First-principles data

When a freestanding (10-10) thin film (t = 1.12 nm) of hexagonal molybdenum phosphide (P-6m2) (8 atomic layers, unlike faces with the top one P-terminated, with 9.7 N atoms/nm² adsorbed in an ordered layer on the top face, 300 K, current along [0001], by projection on atomic spheres) is calculated with r2SCAN meta-GGA (remark: the adsorbed layer is unstable against desorbing as molecules), the share of the ballistic conductance (layer 6 from the top, Mo) is 11.9 %, the share of the ballistic conductance (layer 7 from the top, P) is 1.4 % and the share of the ballistic conductance (layer 8 from the top, Mo) is 26.9 %.